Simulation summary

monoclinic β-Ga2O3 (C2/m) with 8.33% of the Ga atoms replaced by La (3.2×10²¹ cm⁻³), ordered neutral dopants, site CN = 6 (O neighbors), undoped-host lattice (r2SCAN), w/o SOC | HSE06 on r²SCAN geometries (remark: not checked against measurements) | dopant scattering potential for electrons (rms matrix element times cell volume, between states 0.87 Å⁻¹ apart and 1.74 eV from the band edge) 36 eV Å³
NbRu (P4/mmm), r2SCAN structure | PBEsol + Boltzmann transport with a constant mean free path (remark: the same calculation in r2SCAN missed its lab check; the lattice has imaginary phonons at 295 K in one or more functionals; the mean Hall coefficient's sign depends on the scattering that is assumed) | ordinary weak-field Hall coefficient at 295 K (negative if electron-like) (field along a) -0.425 ×10⁻¹⁰ m³/C | ordinary weak-field Hall coefficient at 295 K (negative if electron-like) (field along c) -0.503 ×10⁻¹⁰ m³/C | ordinary weak-field Hall coefficient at 295 K (negative if electron-like) (averaged over directions) -0.451 ×10⁻¹⁰ m³/C